Simulation summary

crystal & symmetry & case & method & result \\
\hline
NZP-type CaTi4P6O24 & - & +2.25% uniaxial strain along [0001], other dimensions held & PBEsol & energy difference ΔE with respect to the unstrained lattice 2.574 meV per atom; uniaxial stress (tension positive) 3.324 GPa \\
realgar (AsS) & #14 & +5.4% shear strain between [010] and [001] & PET-OMAD-S+D3(BJ) (machine-learned potential) & energy difference ΔE with respect to the unstrained lattice 4.831 meV per atom; tangential stress 1.350 GPa \\